First-principles data

Within r²SCAN+rVV10 on rescaled r²SCAN geometries, one N atom captured by the Si monovacancy in nickel silicide (NiSi2) [Fm-3m] (remark: not checked against measurements) is found to have a log10 of the vacancies per host atom needed to trap half of the N (100 °C) of -3.3, a log10 of the vacancies per host atom needed to trap half of the N (400 °C) of -2.0 and a log10 of the vacancies per host atom needed to trap half of the N (800 °C) of -1.4.